Simulation summary

HgSb2F12 [#2] by r2SCAN+rVV10 shifted to the HSE06 gap -> zero-frequency electronic refractive index 1.52, clamped-ion dielectric permittivity ε(∞) 2.31, real refractive index (589 nm) 1.53, birefringence Δn at long wavelengths 0.011, optical birefringence at 589 nm 0.011, Abbe value 59
KPdTl [#11] by r²SCAN -> V/N 30 Å3/atom